{"compound": "ZnCo3C", "space_group": "Pm-3m", "method": "PBEsol", "mean density of states in a window of roughly ±0.2 eV centred on EF [states/eV per atom]": 0.771, "spin polarization ratio near the Fermi energy [%]": -54.30, "G_VRH [GPa]": 125.8, "modulus of elasticity (Hill average) [GPa]": 322.8, "elastic stiffness c11 [GPa]": 491.5, "elastic stiffness c12 [GPa]": 126.2}
{"compound": "rhodochrosite (MnCO₃)", "system": "spins alternating (10-10) planes", "method": "PBEsol+U", "net magnetic moment μ [μ_B/atom]": 0.00}